{"formula": "LaTaN2O", "sg": "Pmc2_1", "xc": "DFT-PBEsol", "average electron effective mass [m₀]": 0.51}
{"formula": "berndtite (tin(IV) sulfide)", "sg": "P-3m1", "case": "Be(Sn), 1 in 9", "xc": "r2SCAN+D3(BJ)", "remark": "doubtful: the moment doesn't fit the electron count, so bands are partly filled on this k-mesh", "net spin magnetization integrated over the cell [μ_B]": 1.479, "largest local magnetic moment (spin contribution) [μ_B]": 0.185}
{"formula": "Mn2GaGe (manganese gallium germanide)", "sg": "I4mm", "case": "(100) face, 5.4 Å film", "xc": "DFT-r2SCAN", "density of states within about 0.2 eV of the Fermi energy [states/eV per atom]": 0.575, "degree of spin polarisation around E_F [%]": -10.29, "largest local magnetic moment (spin contribution) [μ_B]": 3.638}
{"formula": "Zr4Ta2C5", "sg": "C2/m", "xc": "DFT-PBEsol", "remark": "without LO-TO splitting", "highest-frequency Γ mode without LO–TO splitting [1/cm]": 677}
{"formula": "L12 TiPt3", "sg": "Pm-3m", "xc": "r2SCAN+SOC", "density of states within about 0.4 eV of the Fermi energy [states/eV per atom]": 0.663}
{"formula": "CsAgBr2 (cesium silver bromide)", "case": "(100) surface slab, about 10 Å thick, with Au for the outermost Ag", "xc": "vdW-DF3-opt1", "theoretical min. direct gap [eV]": 2.565}
{"formula": "MgMoN2", "sg": "P63/mmc", "case": "Fe substituting for Mo, 1 in 8", "xc": "DFT-PBEsol", "net spin magnetization integrated over the cell [μ_B]": 2.041, "largest local magnetic moment (spin contribution) [μ_B]": 1.913}
{"formula": "copper vanadium selenide", "sg": "P-43m", "xc": "DFT-r2SCAN", "cell parameter a [Å]": 5.585, "theoretical density [g/cm³]": 5.314, "mean distance to the closest neighbouring atom [Å]": 2.366, "mean nearest-neighbour (NN) distance of selenium for a coordination number of 4 [Å]": 2.384, "experiment": "a = 5.569 Å (sulvanite type)"}
{"formula": "La2FePdO6 (lanthanum iron palladium oxide)", "sg": "R-3", "case": "(11-20) face, 11.3 Å film", "xc": "DFT-PBEsol", "remark": "not the ground state; doubtful: so small a gap may close between the k-points", "theoretical E_gap [eV]": 0.09}
{"formula": "Hf-Ta-Mo-Nb compound Hf4TaMo3Nb4", "sg": "I4mm", "xc": "DFT-r2SCAN", "theoretical density [g/cm³]": 11.55, "mean distance to the closest neighbouring atom [Å]": 2.806, "cell parameter a [Å]": 4.662, "lattice constant c [Å]": 20.57, "mean nearest-neighbour (NN) distance of tantalum for a coordination number of 13 [Å]": 3.012, "mean nearest-neighbour (NN) distance of molybdenum for a coordination number of 13 [Å]": 3.002}
{"formula": "aluminum diboride(10-11) slab", "sg": "P6/mmm", "case": "18.3 Å film", "xc": "HISS", "remark": "doubtful: it includes the strain energy of another functional's geometry", "E_surf [J/m2]": 1.64}
{"formula": "Fe-Sn compound Fe5Sn", "sg": "C2/m", "case": "(110) face, 14.2 Å film", "xc": "DFT-HSE06", "density of states within about 0.2 eV of the Fermi energy [states/eV per atom]": 0.277, "degree of spin polarisation around E_F [%]": -25.31, "largest local magnetic moment (spin contribution) [μ_B]": 3.104}
{"formula": "Pd-Au-Cu compound Pd4Au2Cu5", "sg": "C2/m", "case": "(100) face, 6.4 Å film", "xc": "OFR2", "remark": "doubtful", "density of states within about 0.2 eV of the Fermi energy [states/eV per atom]": 0.495}
{"formula": "ZrTiCu", "sg": "P4/nmm", "case": "(100) surface, 4.6 Å film", "xc": "DFT (LDA)", "density of states within about 0.2 eV of the Fermi energy [states/eV per atom]": 1.458}
{"formula": "UWB4 (uranium tungsten boride)", "sg": "Cmmm", "xc": "rVV10", "density of states within about 0.4 eV of the Fermi energy [states/eV per atom]": 0.772, "degree of spin polarisation around E_F [%]": 16.56, "largest local magnetic moment (spin contribution) [μ_B]": 0.693}
{"formula": "KCdAs (potassium cadmium arsenide)", "sg": "P4/nmm", "case": "(100) face, 4.5 Å film", "xc": "DFT-r2SCAN", "E_vac − E_CBM [eV]": 1.79}